According to detailed balance with unit sticking on rev-vdW-DF2, Mo(111) with adsorbed BBr3 (remark: this method missed its lab check on binding energies; some starts fell apart, so it may be short-lived) has a log10 k_des (s⁻¹) at 200 °C of -15.4, a log10 k_des (s⁻¹) at 300 °C of -10.0 and a log10 k_des (s⁻¹) at 400 °C of -6.1.
According to RPBE-D3//r2SCAN+rVV10, SiH(NMe2)3 adsorbed on amorphous HfO2 with 6.7 OH per nm² (coverage 0.84 per nm², intact) (remark: not checked against measurements; one small patch, and a learned potential made the glass) has an adsorption energy, negative when adsorption is favourable of -1.24 eV.
At the LDA + Kubo-Greenwood on PBEsol geometries level, randomly distributed Pd vacancies in PdSi [Pnma] (6.2 per 100 lattice sites, or 12% of the Pd sites, atoms at rest, averaged over directions) (remark: not checked against measurements; a cell changed shape, which a film might not allow) shows a residual resistivity ρ_0 of 84.3 micro-ohm cm and a ρ_res/c (c = defect concentration) of 13 μΩ cm per % of sites.
According to HSE06 on r2SCAN+rVV10 geometries, a free-standing (100) film of 6 cation layers cut from θ (C2/m) Al2O3 (indexed on a 11.8 × 2.9 × 5.6 Å cell, in-plane lattice relaxed, with areas as cut, bare) (remark: not checked against measurements; the k-mesh can miss a band edge) has a mean electron affinity χ of the two faces, referenced to the bulk conduction band minimum of 1.21 eV.
At the PBEsol ΔSCF on HSE06 geometries level, a Hf atom (bonded to 6 O at 2.00 to 2.47 Å; 3.4 Å into the amorphous HfO2 from the interface) in a stack of amorphous HfO2 on amorphous SiO2 (model 2) (remark: atoms' shifts narrowly missed their lab check; one small model of the interface; the frozen core made Hf's shifts 21% too large in test molecules) shows a ΔE_B(Hf 4f) referenced to the average line position inside the a-HfO2 layer of 0.45 eV, an initial-state component of the hafnium 4f chemical shift from the mean peak position inside the amorphous HfO2 of 0.42 eV and a core-hole screening contribution to the Hf 4f shift with respect to the average line in the interior of the amorphous HfO2 of 0.03 eV.
According to vdW-DF2, SiMe3(NHSiMe3) adsorbed on bare TiN(100) (coverage 0.86 per nm², intact) (remark: the same calculation in r2SCAN+rVV10 missed its lab check) has an adsorption energy, negative when adsorption is favourable of -0.65 eV.
According to PBE0-D3(BJ)//ωB97X-D3(BJ), the gas-phase ion-pair formation e⁻ + As(O)H → AsO⁺ + H⁻ + e⁻ (remark: not checked against measurements) has a thermodynamic threshold energy at 0 K of 10.32 eV.
At the r2SCAN ΔSCF level, an O atom (of a hydroxyl; neighbours Ga at 1.84 Å (which has 4 O), Zn at 2.00 Å (4 O); H at 0.982 Å; 0.98 Å from the defect) at interstitial H (charge +1; as a hydroxyl; nearest metals Ga at 2.3 Å, Zn at 2.6 Å, Zn at 2.8 Å, Ga at 3.3 Å and In at 3.5 Å) in InGaZnO4 (amorphous, low density, 5.24 g/cm³) (remark: a learned potential made the glass; without the cell's charged background, about 0.2 eV higher per unit of positive charge) shows an O 1s core-level shift (CLS) from the mean O binding energy in the pristine film of 1.85 eV.
At the harmonic transition-state theory on r2SCAN+rVV10//rev-vdW-DF2 level, the reaction CH3NH2* → CH3NH* + H* on Si/Ti-terminated C54-TiSi2(131) (axes a < b < c) (remark: the same calculation in rev-vdW-DF2 missed its lab check on barriers) shows a log10 of the forward rate constant in s⁻¹ at 200 °C of 3.5, a log10 of the forward rate constant in s⁻¹ at 300 °C of 5.1, a log10 of the forward rate constant in s⁻¹ at 400 °C of 6.3, a log10 k_b (s⁻¹ per site, unit coverages) at 300 °C of 6.2 and a base-10 logarithm of the reactive sticking coefficient at 300 °C of 0.0.
At the r2SCAN with HSE06 band edges level, boron substituting for aluminum (B_Al) in ordered Sc0.125Al0.875N [Cm] (an ordered alloy, on the 4b site with 4 N neighbours at a mean 1.89 Å) (remark: a charge may not be stable; the host's gap may be too narrow) shows an acceptor ionization energy (0/-) of 5.28 eV and an E_CBM - E(0/-) of 0.06 eV.
According to rev-vdW-DF2, Al(Me-amd)I2 on CoAl(110), mixed Al/Co termination (Me-amd: N,N'-dimethylacetamidinate) (remark: an adsorbate has partly split) has a vibrational zero-point energy change accompanying adsorption of 0 eV, a Bader charge on the adsorbate (net) of 0.21 e, a work function change upon adsorption at one adsorbate per 0.91 nm² of -1.79 eV and a highest unscaled harmonic adsorbate frequency ω_max of 3056 1/cm.
According to r2SCAN meta-GGA, O-vacancy defect in an a-Ga-Zn-O film composition of Ga:Zn = 1:1 (atomic) (mean over samples, Fermi level at the conduction band minimum, against ½O2) (remark: a learned potential made the glass; not checked against measurements) has a formation energy of the energetically most favourable site, charge +2 of 2.76 eV and a formation energy of the energetically most favourable site, charge 0 of 3.08 eV.